Computed values

Within r2SCAN, MoMg$_3$N$_4$ in C2/m, #12 is found to have a nearest neighbours (Mo–N) of 1.84 Å and a nearest neighbours (Mg–N) of 2.05 Å.
LiNaB$_2$N$_2$H$_{10}$ in P$\bar{1}$, #2 was studied in r2SCAN, where its nearest neighbours (N–H) equals 1.02 Å, its nearest neighbours (B–H) equals 1.23 Å, its nearest neighbours (Li–H) equals 2.05 Å and its nearest neighbours (Na–H) equals 2.23 Å.
Within r2SCAN, TcO2 in P21/c is found to have a nearest neighbours (Tc–O) of 1.96 Å.
Within r2SCAN, Ba2GdNbO6 in I4/m is found to have a nearest neighbours (Nb–O) of 2.00 Å, a nearest neighbours (Gd–O) of 2.28 Å and a nearest neighbours (Ba–O) of 2.81 Å.
BiLa$_2$O$_5$ in C2, #5 was studied in r2SCAN, where its nearest neighbours (Bi–O) equals 2.12 Å and its nearest neighbours (La–O) equals 2.26 Å.
BaAg2GeSe4 in I222 was studied in r2SCAN+rVV10, where its nearest neighbours (Ge–Se) equals 2.36 Å, its nearest neighbours (Ag–Se) equals 2.58 Å and its nearest neighbours (Ba–Se) equals 3.39 Å.
Within r2SCAN, W$_3$Y$_2$Ba$_6$O$_{18}$ in R$\bar{3}$m, #166 is found to have a nearest neighbours (W–O) of 1.84 Å, a nearest neighbours (Y–O) of 2.18 Å and a nearest neighbours (Ba–O) of 2.73 Å.
Within r2SCAN, orthorhombic perovskite potassium niobate is found to have a nearest neighbours (Nb–O) of 1.87 Å and a nearest neighbours (K–O) of 2.74 Å.